First-principles data

| Formula | Theory | Remark | Result |
|---|---|---|---|
| Au(111) on NbSi2(0001) (C40 structure) | r²SCAN+rVV10 | - | work of separation 2.62 J/m²; work of adhesion (at most twice the metal's surface energy) 2.45 J/m²; contact angle 0 degrees; spacing 2.14 Å |
| hexagonal CdS(11-20)/monoclinic MgV2O6(001) interface | r²SCAN+rVV10 | - | work of separation 0.40 J/m²; shortest distance across 2.27 Å; interface dipole -0.12 eV |
| cubic SmRh(100)/tetragonal ThOSe(001) interface | r²SCAN+rVV10 | this method failed a lab check: work of separation | work of separation 1.72 J/m² |
| Pm-3m ZrRu(110) on F-43m GaN(110) | r²SCAN+rVV10 | this method failed a lab check: work of separation | work of separation 3.63 J/m² |